Computed values

Crystal & Space group & System & Method & Result \\
\hline
In2GeSiO7 & Cm & +6.75% shear strain between [001] and [010] & PBEsol & average nearest-neighbor distance 1.762 Å; shortest O nearest-neighbour distance 1.614 Å; maximum first-shell bond length around oxygen 1.767 Å \\
Sr2PbSnO6 & P4/mmm & on the lattice of Ba2PbSnO6 & PBEsol & average nearest-neighbor distance 2.244 Å; mean Sr-site bond distance (CN = 12) 2.974 Å \\
WCrO4 & P-421m, tetragonal & (110) biaxial strain, ε∥ = +3%, ε⊥ = 0 & PBEsol & average nearest-neighbor distance 1.942 Å; shortest O nearest-neighbour distance 1.905 Å; maximum first-shell bond length around oxygen 2.120 Å \\
ZnTe & F-43m & +2% biaxial strain in the (111) plane, other dimensions held & PBE & average nearest-neighbor distance 2.696 Å; shortest Zn nearest-neighbour distance 2.696 Å; maximum first-shell bond length around zinc 2.718 Å \\
In6GaAlN8 & P3m1, trigonal & [0001] axis strained by -4.5%, remaining dimensions unchanged & PBEsol & average nearest-neighbor distance 1.975 Å; shortest In nearest-neighbour distance 2.093 Å; maximum first-shell bond length around indium 2.142 Å \\
WSiC2 & P3m1, trigonal & (0001) biaxial strain, ε∥ = -3.6%, ε⊥ = 0 & PBEsol & average nearest-neighbor distance 1.884 Å; shortest Si nearest-neighbour distance 1.820 Å; maximum first-shell bond length around silicon 1.891 Å \\
Li2C3 & C2/m, monoclinic & in the Li2N3 lattice & PBE+D3(BJ) & average nearest-neighbor distance 1.663 Å; mean C-site bond distance (CN = 2) 1.441 Å \\
Li2TaNbO6 & R-3, rhombohedral & (11-20) biaxial strain, ε∥ = -4.5%, ε⊥ = 0 & PBE & average nearest-neighbor distance 1.901 Å; shortest Ta nearest-neighbour distance 1.953 Å; maximum first-shell bond length around tantalum 1.977 Å \\